First-principles data

According to r2SCAN, In2AlGaTe4 (P1) (remark: doubtful) has a direction-averaged hole mass m_h (harmonic mean) of 0.499 m_e.
According to r²SCAN+D3(BJ), Au2Ga2Se3S (Cm) has a direction-averaged hole mass m_h (harmonic mean) of 0.505 m_e, a highest Γ-point phonon frequency of the simulation cell of 351.4 cm-1 and an energy relative to the composition-weighted average of AuGaSe2 and AuGaS2 in their I-42m forms of 1.853 meV atom⁻¹.